DFT results

| compound | symmetry | system | method | remark | vacuum work function [eV] | observed |
|---|---|---|---|---|---|---|
| monoclinic BaAsBr | #9 | (010) surface plane, 4.9 Å thick | DFT (PBEsol) | doubtful: the cells may differ in a second way, such as a distortion that only some of them made, so their differences needn't come from the stated change | 4.28 | - |
| ordered GeS1.5Se0.5 | - | Cl substituting for S (Cl_{S}) (site 2 of 3) in a sheet, 1 out of 18 | DFT (PBE) | doubtful | 5.83 | - |
| PtPdSi2 | Pmn21 | (100) surface, 5.3 Å film | AM05 | - | 4.66 | - |
| orthorhombic MoGeSi | #63 | (001) surface plane, 11.6 Å thick | PW91 | - | 4.25 | - |
| tetragonal ScCu2PS2 | #139 | (100) surface plane, 3.7 Å thick | DFT (PBEsol) | - | 5.80 | - |
| WRuO4 | Cmmm | (010) surface, 6.8 Å film | DFT (r2SCAN) | - | 5.45 | - |
| orthorhombic Ag3Sn | - | (100) surface plane, 9.8 Å thick | PBE+D3 | - | 4.47 | - |
| ScSe (scandium monoselenide) | - | (110) surface slab, t ≈ 12 Å, outermost Se atoms replaced with Te | DFT (PBEsol) | - | 3.40 | - |
| MnP-type nickel monosilicide | - | (001) surface plane, 5.5 Å thick | vdW-DF-C09 | - | 4.21 | NiSi (Pnma): work function 4.82 eV |
| HfC (hafnium monocarbide) | - | (110) surface slab, roughly 10 angstroms thick | DFT (LDA) | - | 3.83 | - |
| ZrTe2 | P-3m1 | sheet, 1 layer | PW91 | - | 4.79 | - |
| MoTe2 (molybdenum ditelluride) | - | Sb substituting for Te (Sb_{Te}) in a sheet, with 7.14% antimony | PW91 | doubtful | 4.95 | - |